r²SCAN gives NaTlSe2S in Cm a calculated Eg^dir of 1.201 eV.